When OH adsorbed on diamond(111), with one H on each top C atom (coverage 1.14 per nm², reacted: OH2 (with H from the surface, unbound)) is calculated with r2SCAN+rVV10, the shortest bond from adsorbate O to surface H is 0.98 angstrom.